Simulation summary

1. rhombohedral Ca4MgSe5 in R-3m, no. 166: HSE06 calculated band gap 3.07 eV
2. monoclinic Ga4N2PAs in Cm, no. 8: r2SCAN distance from gallium to the closest atom in its first coordination shell 1.955 angstrom, largest Ga–ligand distance in the first coordination shell 2.388 angstrom